{"formula": "amorphous oxide with a metal composition of In:Ga:Zn = 2:1:3", "case": "O atom (bonded to 1 In, 1 Ga and 1 Zn; 3.67 Å from the defect) at an O vacancy (charge 0; the missing O was bonded to 2 In, 1 Ga and 1 Zn; nearest metals Ga at 1.7 Å, In at 2.1 Å, In at 2.4 Å, Zn at 2.7 Å and Zn at 2.9 Å)", "xc": "DFT-r2SCAN", "remark": "such values missed their lab check; a learned potential made the glass; it may ionize in a larger cell", "quadrupole coupling C_Q of ¹⁷O [MHz]": 3.87, "field-gradient asymmetry η": 0.87}
{"formula": "amorphous InGaZnO4 cooled from the melt at 3 K/ps", "case": "O atom (bonded to 2 In, 1 Ga and 1 Zn; 3.43 Å from the defect) at an O vacancy holding two H (charge 0; as two H on metals; the missing O was bonded to 1 In, 1 Ga and 1 Zn; nearest metals Zn at 2.1 Å, In at 2.1 Å, Zn at 2.7 Å, Ga at 3.0 Å and Ga at 3.1 Å)", "xc": "LAK on r2SCAN geometries", "remark": "such values missed their lab check; a learned potential made the glass", "quadrupole coupling C_Q of ¹⁷O [MHz]": 2.12}
{"formula": "a-InZnO (In:Zn = 5:1)", "case": "O atom (bonded to 3 In and 1 Zn; 3.67 Å from the defect) at interstitial H (charge +1; as a hydroxyl; nearest metals In at 2.6 Å, In at 2.7 Å, In at 2.9 Å, In at 3.0 Å and In at 3.2 Å)", "xc": "HSE06 on r2SCAN geometries", "remark": "such values missed their lab check; a learned potential made the glass", "quadrupole coupling C_Q of ¹⁷O [MHz]": -2.22}
{"formula": "amorphous In-Zn oxide (In:Zn = 1:1)", "case": "O atom (bonded to 2 In and 1 Zn; 1.67 Å from the defect) at interstitial H (charge -1; as a hydroxyl; nearest metals Zn at 2.5 Å, Zn at 2.5 Å, Zn at 2.6 Å, In at 2.6 Å and In at 2.6 Å)", "xc": "DFT-r2SCAN", "remark": "such values missed their lab check; a learned potential made the glass; metals trap two of the electrons, and in HSE06 such forms are almost never as stable as charge +1", "quadrupole coupling C_Q of ¹⁷O [MHz]": 3.89, "field-gradient asymmetry η": 0.73}
{"formula": "a-InZnO (In:Zn = 2:1)", "case": "O atom (bonded to 3 In and 1 Zn; 3.08 Å from the defect) at an O vacancy (charge +2; the missing O was bonded to 3 In; nearest metals In at 2.2 Å, In at 2.4 Å, In at 2.6 Å, In at 3.2 Å and Zn at 3.3 Å)", "xc": "HSE06 on r2SCAN geometries", "remark": "such values missed their lab check; a learned potential made the glass; the sign means little, as η is near 1", "quadrupole coupling C_Q of ¹⁷O [MHz]": 2.90}
{"formula": "amorphous In-Zn oxide (In:Zn = 1:3)", "case": "O atom (bonded to 5 Zn; to 4 Zn without the defect; 2.64 Å from the defect) at an O vacancy (charge 0; the missing O was bonded to 1 In and 3 Zn; nearest metals Zn at 1.7 Å, In at 1.9 Å, Zn at 1.9 Å, Zn at 2.2 Å and Zn at 3.0 Å)", "xc": "DFT-r2SCAN", "remark": "such values missed their lab check; a learned potential made the glass; it may ionize in a larger cell", "quadrupole coupling C_Q of ¹⁷O [MHz]": -2.91, "field-gradient asymmetry η": 0.85}
{"formula": "amorphous oxide with a metal composition of In:Ga:Zn = 3:1:1", "case": "O atom (bonded to 2 In and 1 Zn; 3.08 Å from the defect) at an O vacancy holding one H (charge -1; as H on metal; the missing O was bonded to 3 In and 1 Ga; nearest metals Ga at 1.4 Å, In at 2.0 Å, In at 2.5 Å, In at 3.6 Å and Ga at 3.9 Å)", "xc": "DFT-r2SCAN", "remark": "such values missed their lab check; a learned potential made the glass; metals trap two of the electrons, and in HSE06 such forms are almost never as stable as charge +1", "quadrupole coupling C_Q of ¹⁷O [MHz]": 4.90, "field-gradient asymmetry η": 0.56}
{"formula": "amorphous oxide with a metal composition of In:Ga:Zn = 2:3:1", "case": "O atom (bonded to 2 In and 1 Ga; to 3 In and 1 Ga without the defect; 2.19 Å from the defect) at an O vacancy holding one H (charge +1; as H on metal; the missing O was bonded to 1 In and 2 Ga; nearest metals Ga at 2.0 Å, In at 2.0 Å, Ga at 2.4 Å, Ga at 3.5 Å and Zn at 3.5 Å)", "xc": "DFT-r2SCAN", "remark": "such values missed their lab check; a learned potential made the glass; the sign means little, as η is near 1", "quadrupole coupling C_Q of ¹⁷O [MHz]": 4.34, "field-gradient asymmetry η": 0.99}
{"formula": "amorphous oxide with a metal composition of In:Ga:Zn = 3:1:2", "case": "O atom (bonded to 2 In and 1 Ga; 3.01 Å from the defect) at an O vacancy (charge +2; the missing O was bonded to 3 In; nearest metals In at 2.1 Å, In at 2.2 Å, In at 2.6 Å, In at 2.7 Å and Zn at 3.6 Å)", "xc": "LAK on r2SCAN geometries", "remark": "such values missed their lab check; a learned potential made the glass; the sign means little, as η is near 1", "quadrupole coupling C_Q of ¹⁷O [MHz]": 5.20}
{"formula": "amorphous oxide with a metal composition of In:Ga:Zn = 2:1:1", "case": "O atom (bonded to 3 In and 1 Ga; 3.57 Å from the defect) at interstitial H (charge +1; as a hydroxyl; nearest metals Ga at 2.4 Å, In at 2.7 Å, In at 2.8 Å, Ga at 2.9 Å and Zn at 3.0 Å)", "xc": "LAK on r2SCAN geometries", "remark": "such values missed their lab check; a learned potential made the glass", "quadrupole coupling C_Q of ¹⁷O [MHz]": 3.79}
{"formula": "amorphous oxide with a metal composition of In:Ga:Zn = 5:1:6", "case": "O atom (bonded to 3 In and 1 Zn at 2.00 to 2.26 Å), defect-free, quenched sample 4", "xc": "HSE06 on r2SCAN geometries", "remark": "such values missed their lab check; a learned potential made the glass", "quadrupole coupling C_Q of ¹⁷O [MHz]": -1.81}
{"formula": "amorphous oxide with a metal composition of In:Ga:Zn = 4:1:1", "case": "O atom (bonded to 3 In and 1 Ga; 3.89 Å from the defect) at interstitial H (charge -1; as a hydroxyl; nearest metals Zn at 2.3 Å, In at 2.5 Å, In at 2.6 Å, In at 2.6 Å and In at 2.8 Å)", "xc": "LAK on r2SCAN geometries", "remark": "such values missed their lab check; a learned potential made the glass; it may ionize in a larger cell; metals trap two of the electrons, and in HSE06 such forms are almost never as stable as charge +1", "quadrupole coupling C_Q of ¹⁷O [MHz]": 2.97}
{"formula": "amorphous oxide with a metal composition of In:Ga:Zn = 1:1:4", "case": "O atom (bonded to 1 In and 3 Zn; 3.78 Å from the defect) at interstitial H (charge -1; as a hydroxyl; nearest metals Zn at 2.3 Å, In at 2.6 Å, Ga at 2.7 Å, In at 2.8 Å and Ga at 2.8 Å)", "xc": "HSE06 on r2SCAN geometries", "remark": "such values missed their lab check; a learned potential made the glass; it may ionize in a larger cell; metals trap two of the electrons, and in HSE06 such forms are almost never as stable as charge +1", "quadrupole coupling C_Q of ¹⁷O [MHz]": 3.18}
{"formula": "amorphous Ga-Zn oxide (Ga:Zn = 5:1)", "case": "O atom (bonded to 3 Ga; 3.80 Å from the defect) at an O vacancy holding one H (charge -1; as H on metal; the missing O was bonded to 2 Ga and 2 Zn; nearest metals Ga at 1.4 Å, Ga at 1.7 Å, Ga at 2.1 Å, Ga at 3.0 Å and Ga at 3.6 Å)", "xc": "LAK on r2SCAN geometries", "remark": "such values missed their lab check; a learned potential made the glass; metals trap two of the electrons, and in HSE06 such forms are almost never as stable as charge +1", "quadrupole coupling C_Q of ¹⁷O [MHz]": 5.56}
{"formula": "amorphous oxide with a metal composition of In:Ga:Zn = 1:2:1", "case": "O atom (bonded to 1 In, 1 Ga and 2 Zn; 3.85 Å from the defect) at interstitial H (charge +1; as a hydroxyl; nearest metals Zn at 2.5 Å, Zn at 2.5 Å, Zn at 2.5 Å, Ga at 3.2 Å and Ga at 3.2 Å)", "xc": "DFT-r2SCAN", "remark": "such values missed their lab check; a learned potential made the glass", "quadrupole coupling C_Q of ¹⁷O [MHz]": 2.80, "field-gradient asymmetry η": 0.78}
{"formula": "a-InGaO (In:Ga = 1:1)", "case": "O atom (bonded to 1 In and 3 Ga; 3.07 Å from the defect) at an O vacancy holding one H (charge +1; as H on metal; the missing O was bonded to 3 In and 1 Ga; nearest metals Ga at 1.8 Å, In at 2.3 Å, In at 2.4 Å, Ga at 3.2 Å and In at 3.3 Å)", "xc": "LAK on r2SCAN geometries", "remark": "such values missed their lab check; a learned potential made the glass; the sign means little, as η is near 1", "quadrupole coupling C_Q of ¹⁷O [MHz]": -2.89}
{"formula": "amorphous oxide with a metal composition of In:Ga:Zn = 5:1:3", "case": "O atom (bonded to 3 In and 1 Zn at 2.01 to 2.44 Å), defect-free, quenched sample 3", "xc": "LAK on r2SCAN geometries", "remark": "such values missed their lab check; a learned potential made the glass", "quadrupole coupling C_Q of ¹⁷O [MHz]": -2.48}
{"formula": "amorphous In-Ga-Zn oxide (In:Ga:Zn = 4:2:3)", "case": "O atom (bonded to 2 In and 2 Zn at 2.02 to 2.21 Å), defect-free, quenched sample 3", "xc": "LAK on r2SCAN geometries", "remark": "such values missed their lab check; a learned potential made the glass", "quadrupole coupling C_Q of ¹⁷O [MHz]": 1.45}
{"formula": "a-InGaO (In:Ga = 3:1)", "case": "O atom (bonded to 2 In and 1 Ga; 3.73 Å from the defect) at interstitial H (charge -1; as a hydroxyl; nearest metals In at 2.6 Å, Ga at 2.8 Å, Ga at 2.8 Å, In at 2.9 Å and Ga at 3.0 Å)", "xc": "LAK on r2SCAN geometries", "remark": "such values missed their lab check; a learned potential made the glass; it may ionize in a larger cell; metals trap two of the electrons, and in HSE06 such forms are almost never as stable as charge +1", "quadrupole coupling C_Q of ¹⁷O [MHz]": 5.27}
{"formula": "amorphous oxide with a metal composition of In:Ga:Zn = 2:1:2", "case": "O atom (bonded to 2 In and 1 Zn at 1.95 to 2.20 Å), defect-free, quenched sample 3", "xc": "LAK on r2SCAN geometries", "remark": "such values missed their lab check; a learned potential made the glass", "quadrupole coupling C_Q of ¹⁷O [MHz]": 4.44}